First-principles data

crystal, space group, system, method, remark, result
VMo₂Se₅Te, "Cm, monoclinic", -, r2SCAN+D3(BJ), -, length of lattice vector a 16.23 Å; lattice constant b 3.348 Å; cell parameter along the c axis 7.647 Å; ρ 6.632 g/cm3; mean nearest-neighbor separation 2.525 Å; β (conventional cell) 112.8 °
In₈N₃As₅, "I-4m2, tetragonal", "Se replacing As (site 1 of 2), 1/10 substitution", r²SCAN, -, length of lattice vector a 8.045 Å; cell parameter along the c axis 11.44 Å; mean dopant–neighbour distance over the 4 closest atoms 2.707 Å; ΔV_atom/V_atom 0.419 %
La2IrSn8, Cmmm, "Ga substituting for Sn (site 2 of 3), 1 in 24", r²SCAN, -, length of lattice vector a 6.713 Å; lattice constant b 6.715 Å; cell parameter along the c axis 12.48 Å; mean dopant–neighbour distance over the 12 closest atoms 3.312 Å; ΔV_atom/V_atom -0.829 %
Cd2GeAs4, Pnma, "Hf substituting for Cd, 1 in 8", r²SCAN, -, length of lattice vector a 7.087 Å; lattice constant b 7.463 Å; cell parameter along the c axis 12.91 Å; mean dopant–neighbour distance over the 4 closest atoms 2.667 Å; ΔV_atom/V_atom -1.880 %
Al₂Pd₄Mg₃, "P-3m1, trigonal", -, r²SCAN, -, length of lattice vector a 4.370 Å; cell parameter along the c axis 8.376 Å
Au₁₂Pd₃V, "P4/mmm, tetragonal", -, r²SCAN, -, length of lattice vector a 4.052 Å; cell parameter along the c axis 16.43 Å
B7N5P2, R3m, "Si substituting for P (site 2 of 2), 25% Si", r²SCAN, "doubtful: the k-mesh, or the interpolation on it, may be too coarse", length of lattice vector a 2.715 Å; cell parameter along the c axis 48.66 Å; mean dopant–neighbour distance over the 4 closest atoms 1.986 Å; ΔV_atom/V_atom -0.372 %
Ca6AuZn5, C2/m, "Mg substituting for Zn (next to 8 Ca), 1 in 15", GGA-PBEsol, -, length of lattice vector a 5.130 Å; lattice constant b 15.40 Å; cell parameter along the c axis 7.200 Å; mean dopant–neighbour distance over the 8 closest atoms 3.230 Å; ΔV_atom/V_atom 1.223 %